Calculated properties

formula & symmetry & theory & result \\
\hline
TiNb14In & P4/mmm & r2SCAN meta-GGA & absolute value of eQV_zz/h at the indium nucleus 18.1 MHz; highest nuclear quadrupole resonance frequency of indium 3.01 MHz \\
AlZnFe$_7$Zr$_3$ & R3m & r2SCAN meta-GGA & absolute value of eQV_zz/h at the aluminum nucleus 0.157 MHz; highest nuclear quadrupole resonance frequency of aluminum 0.047 MHz \\
LiHf2Al9 & P4/mmm & r2SCAN meta-GGA & absolute value of eQV_zz/h at the hafnium nucleus 227 MHz; highest nuclear quadrupole resonance frequency of hafnium 48.6 MHz \\
AuPd$_2$Mg & P4/mmm & r2SCAN meta-GGA & absolute value of eQV_zz/h at the palladium nucleus 91.7 MHz; highest nuclear quadrupole resonance frequency of palladium 26.9 MHz \\
Sn$_3$PdIr$_2$Sc$_3$ & P-62m & r2SCAN meta-GGA & absolute value of eQV_zz/h at the palladium nucleus 129 MHz; highest nuclear quadrupole resonance frequency of palladium 38.8 MHz; V$_{zz}$ at the Sn nucleus 14.8 ×10²¹ V/m²; EFG asymmetry parameter η at the Sn site 0.73 \\
IrCs$_2$I$_2$Br$_4$ & I4/mmm & r²SCAN+rVV10 & absolute value of eQV_zz/h at the iodine nucleus 991 MHz; highest nuclear quadrupole resonance frequency of iodine 297 MHz; V$_{zz}$ at the Br nucleus 44.0 ×10²¹ V/m²; EFG asymmetry parameter η at the Br site 0.08; absolute value of eQV_zz/h at the bromine nucleus 328 MHz; highest nuclear quadrupole resonance frequency of bromine 164 MHz \\
In$_4$PdBa & Pmma & r2SCAN meta-GGA & absolute value of eQV_zz/h at the palladium nucleus 25.0 MHz; highest nuclear quadrupole resonance frequency of palladium 7.17 MHz \\
LaKTeS & R3m & r²SCAN+rVV10 & absolute value of eQV_zz/h at the lanthanum nucleus 24.6 MHz; highest nuclear quadrupole resonance frequency of lanthanum 5.27 MHz; V$_{zz}$ at the Te nucleus 2.81 ×10²¹ V/m²; EFG asymmetry parameter η at the Te site 0.00; V$_{zz}$ at the S nucleus -0.165 ×10²¹ V/m²; EFG asymmetry parameter η at the S site 0.00 \\